Calculated properties

Within r2SCAN, Ca$_3$ZnN$_2$O [P4/mmm] is found to have a computed band gap E$_g$ of 0.8 eV.
Within r2SCAN, ordered ZrS$_{1.5}$Se$_{0.5}$ [P-3m1] (remark: doubtful: it includes the strain energy of another functional's geometry) is found to have a formation energy from the elements of -1.8 eV/atom.
ordered Sn$_{0.4}$Ge$_{0.6}$ [R3m] was studied in r2SCAN-L, where its D(E) averaged from about 0.2 eV below to about 0.2 eV above E$_F$ equals 0.037 states/eV per atom.
Within HSE06, AlB$_4$N$_5$ [Imm2] is found to have a computed direct band gap of 4.734 eV.
ordered Ga$_{0.25}$Al$_{0.75}$P$_{0.5}$Sb$_{0.5}$ [Cm] was studied in HSE06, where its formation energy from the elements equals -0.4 eV/atom.
Within PET-OMat-S (machine-learned potential), B$_7$N$_6$P [R3m] is found to have a modulus of rigidity (Hill average) of 247.9 GPa, a VRH-averaged elastic modulus E of 586.8 GPa, an elastic stiffness constant C$_{11}$ of 606.8 GPa, an elastic stiffness constant C$_{12}$ of 156.5 GPa, an elastic stiffness constant C$_{13}$ of 125.0 GPa and an elastic stiffness constant C$_{33}$ of 765.1 GPa.
elpasolite Cs$_2$NaInBr$_6$ was studied in r2SCAN+D3(BJ), where its one-third of the trace of the high-frequency dielectric tensor equals 3.146, its mean long-wavelength refractive index equals 1.774 and its Δn (n$_e$ − n$_o$) equals 0.000.
Within PBEsol, K$_2$HgCl$_4$ [C2/m] is found to have a compression modulus of 19 GPa.
ordered Cd$_{0.2}$Zn$_{0.8}$S$_{0.4}$Te$_{0.6}$ [R3m] was studied in PBEsol (remark: without LO-TO splitting), where its maximum zone-center phonon frequency (no LO-TO splitting) equals 319 cm⁻¹.
Ba$_3$NP [P6$_3$/mmc] was studied in HISS, where its effective mass of electrons equals 0.36 m0.
Within PBEsol, AgZn$_2$GaSe$_4$ [I-42m] (+1.2% uniaxial strain along [110]) is found to have an atomic volume of 23 Å^3/atom.
MgZn$_5$O$_6$ [P31m] was studied in PET-MAD-S 1.6+D3(BJ) (machine-learned potential), where its elastic stiffness constant C$_{44}$ equals 38.84 GPa, its VRH Poisson's ratio equals 0.372, its longitudinal sound speed in the polycrystalline material equals 6.160 km s⁻¹, its S-wave velocity of the polycrystalline material equals 2.785 km s⁻¹ and its Debye characteristic temperature from elastic data equals 412.0 K.